1. L21 Ni2TaGa: r2SCAN meta-GGA density 11.77 g/cm³, energy above competing phases 37 meV/atom, cohesive energy 5.39 eV/atom, states at Fermi level 0.48 per eV per atom
2. Hf2Ti3Si4(110) slab (space group P4_12_12, #92): r2SCAN meta-GGA surface energy 2.17 J/m²
3. Na5InS4 (space group P21/m), (10-1) surface: r2SCAN meta-GGA surface energy 0.34 J/m²
4. YNiSi3(010) slab (space group Cmmm, #65): r2SCAN meta-GGA (remark: on (010), nearest to Si) barrier to splitting gaseous H2 in r2SCAN 0.07 eV, transition-state energy for splitting H2 in r2SCAN 0.07 eV
5. K4ZnAs2 (space group R-3m, #166): r²SCAN+rVV10 density 2.47 g/cm³, energy above competing phases -50 meV/atom, cohesive energy 2.21 eV/atom
6. rutile (TiO2), (100) face, slab: large: the study of adsorption in HSE06 (starting from r²SCAN's structures) adsorption energy of OH by HSE06 2.207 eV
7. Zn4SeS3 (space group P-43m, #215): r2SCAN meta-GGA shear modulus 34 GPa, Young's modulus 89 GPa
8. Ca2PO3N (space group Pnma, #62): DD-RSH-CAM calculated band gap by DD-RSH-CAM 6.80 eV
9. Y3SCl3 (space group R-3, #148): r²SCAN+rVV10 density 3.83 g/cm³, energy above competing phases 50 meV/atom, cohesive energy 5.07 eV/atom, states at Fermi level 0.37 per eV per atom
10. TiTaSe (space group P4/nmm, #129): vdW-DF-cx magnetic moment 0.00 μB per atom
11. Ni16SnSi15O48 (space group P1, #1): r²SCAN+U density 4.27 g/cm³, energy above competing phases 44 meV/atom
12. Zr2Zn2In(201) slab (space group P4/mbm, #127): r2SCAN meta-GGA work function 4.35 eV
13. Mg2Ni3O8 (space group C2/m, #12), Pt atom occupying a Ni lattice site: the study of a defect (r²SCAN, against HSE06's band edges, with one trapped carrier's self-interaction removed) defect's formation energy in mid-gap, under the growth that favours it 0.35 eV
14. Ba4BiFeO8 (space group Cmmm, #65): r2SCAN meta-GGA shear modulus 48 GPa, Young's modulus 125 GPa
15. Na2CdTe2(010) slab (space group Ibam, #72): r2SCAN meta-GGA ionization energy 5.01 eV
16. Y5Te3(021) slab (space group Pnma, #62): r2SCAN meta-GGA surface energy 0.71 J/m²